Calculated properties

When PtPdSi2 [Pmn21] (uniaxial [100] strain of +2.4%, laterally clamped) is calculated with DFT (r2SCAN), the density of states within about 0.2 eV of the Fermi energy is 0.216 states/eV per atom. We ran WC on MoSiC2 [P63mc] and found that its density of states within about 0.2 eV of the Fermi energy is 0.446 states/eV per atom. We ran DFT (LDA) on SrPb3 [Pm-3m] (remark: doubtful) and found that its density of states within about 0.2 eV of the Fermi energy is 0.455 states/eV per atom and its average Fermi velocity is 4.628 10⁵ m/s. We ran DFT (PBE) on TiCrN2 [P3m1] (-0.75% [0001] uniaxial strain) and found that its density of states within about 0.2 eV of the Fermi energy is 0.674 states/eV per atom, its average Fermi velocity is 3.352 10⁵ m/s, its spin polarisation of the electronic states near the Fermi level is -18.97 %, its largest local spin magnetic moment μ_spin is 2.100 Bohr magnetons, its strain-induced change in total energy is 0.179 meV atom⁻¹ and its uniaxial stress (+ tensile, − compressive) is -0.661 GPa. We ran DFT (r2SCAN) on cubic BaFeO3 and found that its density of states within about 0.2 eV of the Fermi energy is 0.131 states/eV per atom, its spin polarisation of the electronic states near the Fermi level is 70.95 %, its Hill shear modulus is 96.74 GPa, its Young's modulus (Voigt–Reuss–Hill average) is 241.6 GPa, its elastic constant C11 is 252.2 GPa and its elastic constant C12 is 114.0 GPa. When W2Ge3C5 [I-4m2] is calculated with DFT (PBEsol), the density of states within about 0.2 eV of the Fermi energy is 0.357 states/eV per atom. When Sr2RuSnO6 [I4/m] (at 5 GPa) is calculated with optB88-vdW, the density of states within about 0.2 eV of the Fermi energy is 0.507 states/eV per atom, the spin polarisation of the electronic states near the Fermi level is -99.67 % and the largest local spin magnetic moment μ_spin is 1.372 Bohr magnetons. When TiNb [Cmmm] (+2% biaxial strain parallel to (010)) is calculated with DFT (PBE), the density of states within about 0.2 eV of the Fermi energy is 1.801 states/eV per atom, the average Fermi velocity is 3.454 10⁵ m/s, the strain-induced change in total energy is 6.236 meV atom⁻¹ and the average in-plane stress (tensile positive) is 3.033 GPa. We ran revPBE on A15 V3Au [Pm-3n] and found that its density of states within about 0.2 eV of the Fermi energy is 1.772 states/eV per atom. When TiMo [C2/m] (+1.5% uniaxial strain along [001]) is calculated with DFT (LDA), the density of states within about 0.2 eV of the Fermi energy is 1.348 states/eV per atom, the strain-induced change in total energy is 1.416 meV atom⁻¹ and the uniaxial stress (+ tensile, − compressive) is 2.417 GPa. When nickel monoaluminide [P213] is calculated with PW91, the density of states within about 0.2 eV of the Fermi energy is 0.305 states/eV per atom. We ran DFT (PBEsol) on AgCu2Al [R3m] (under 3 GPa) and found that its density of states within about 0.2 eV of the Fermi energy is 0.267 states/eV per atom. When In3La [Pm-3m] is calculated with DFT (r2SCAN), the density of states within about 0.2 eV of the Fermi energy is 0.515 states/eV per atom, the Hill shear modulus is 31.08 GPa, the Young's modulus (Voigt–Reuss–Hill average) is 78.41 GPa, the elastic constant C11 is 93.02 GPa, the elastic constant C12 is 36.35 GPa and the elastic constant C13 is 35.37 GPa. We ran DFT (LDA) on In2BP2As [P-3m1] and found that its density of states within about 0.2 eV of the Fermi energy is 0.418 states/eV per atom. When RuNi [Cmmm] is calculated with optB88-vdW, the density of states within about 0.2 eV of the Fermi energy is 1.831 states/eV per atom, the average Fermi velocity is 2.797 10⁵ m/s and the largest local spin magnetic moment μ_spin is 0.002 Bohr magnetons. We ran DFT (PBEsol) on TaW3Mo2 [Cm] (-2% [010] uniaxial strain) and found that its density of states within about 0.2 eV of the Fermi energy is 0.413 states/eV per atom, its strain-induced change in total energy is 7.065 meV atom⁻¹ and its uniaxial stress (+ tensile, − compressive) is -6.955 GPa.